{"compound": "TaSn2S3Se3", "space_group": "Cm", "system": "sheet, 2 layers", "method": "optB86b-vdW", "remark": "doubtful", "electron work function [eV]": 5.58}
{"compound": "Ba2CuO3", "space_group": "Immm", "system": "(010) surface, 6.2 Å film", "method": "PBE+D3(BJ)", "electron work function [eV]": 3.09}
{"compound": "tetragonal As₄Mo₅ (110) surface", "space_group": "I4/m", "system": "13.5 Å slab", "method": "PBEsol", "electron work function [eV]": 4.20}
{"compound": "tetragonal Bi₂GaIn (001) surface", "space_group": "P4̄m2", "system": "19.1 Å slab", "method": "PBE+D3(BJ)", "electron work function [eV]": 4.29}
{"compound": "In", "system": "(0001) film, about 14 Å thick", "method": "PBEsol", "electron work function [eV]": 3.96}
{"compound": "ZrSnSe4", "space_group": "P2/m", "system": "sheet, 1 layer", "method": "LDA", "electron work function [eV]": 6.05}
{"compound": "cubic IrSi₂ (111) surface", "space_group": "Fm3̄m", "system": "13.1 Å slab", "method": "PBEsol", "electron work function [eV]": 4.97}
{"compound": "orthorhombic SiTi (100) surface", "space_group": "Cmmm", "system": "3.6 Å slab", "method": "RPBE", "electron work function [eV]": 3.60}
{"compound": "hcp Ni (101̄0) surface", "system": "10.6 Å slab", "lab value": "Ni (Fm-3m): work function 5.04 eV", "method": "vdW-DF-cx", "electron work function [eV]": 4.80}
{"compound": "hexagonal Al₆LuTh (112̄0) surface", "space_group": "P6̄m2", "system": "12.6 Å slab", "method": "r²SCAN", "electron work function [eV]": 3.82}
{"compound": "orthorhombic IrNiSi₂ (100) surface", "space_group": "Pmn2₁", "system": "3.4 Å slab", "method": "vdW-DF-cx", "electron work function [eV]": 4.67}
{"compound": "1T-Se₂Ti", "system": "two-dimensional crystal, 1L", "method": "PBE", "electron work function [eV]": 5.25}
{"compound": "CNbS₂Ta", "system": "two-dimensional crystal", "method": "PBEsol", "electron work function [eV]": 5.60}
{"compound": "trigonal C₃NbTaTi (112̄0) surface", "space_group": "P3m1", "system": "7.7 Å slab", "method": "r²SCAN", "electron work function [eV]": 3.83}
{"compound": "hexagonal MoN₄Nb₂Ti (112̄0) surface", "space_group": "P6̄m2", "system": "4.4 Å slab", "method": "PBEsol", "electron work function [eV]": 3.46}
{"compound": "rhombohedral Al₄Mg (101̄1) surface", "space_group": "R3̄m", "system": "10.1 Å slab", "method": "LDA", "electron work function [eV]": 3.80}
{"compound": "tetragonal AuCoMoTi (110) surface", "space_group": "P4mm", "system": "4.5 Å slab", "method": "PBEsol", "electron work function [eV]": 4.56}
{"compound": "orthorhombic CoPW (010) surface", "space_group": "Pnma", "system": "5.6 Å slab", "method": "PBE", "electron work function [eV]": 4.85}
{"compound": "orthorhombic HfNTi (010) surface", "space_group": "Cmmm", "system": "3.7 Å slab", "method": "PBEsol", "electron work function [eV]": 3.78}
{"compound": "TaWMo", "space_group": "P3m1", "system": "(11-20) surface, 4.5 Å film", "method": "PBE", "electron work function [eV]": 4.51}
{"compound": "HfSSe", "system": "As dopant on a S site (As_S) in a sheet, sublattice concentration 1/12", "method": "PBE", "electron work function [eV]": 5.91}
{"compound": "rhombohedral C₂HfZr (112̄0) surface", "space_group": "R3̄m", "system": "8.2 Å slab", "method": "PBEsol", "electron work function [eV]": 3.69}
{"compound": "Sb₂Ti", "system": "film with its surfaces parallel to the (101) planes, ~11 Å thick, outermost Sb replaced by Al", "method": "r²SCAN", "electron work function [eV]": 4.07}
{"compound": "Sb₂Se₃", "system": "Hg dopant on a Sb site (Hg_Sb) in a sheet, sublattice concentration 1/14", "method": "PBEsol", "remark": "doubtful", "electron work function [eV]": 5.39}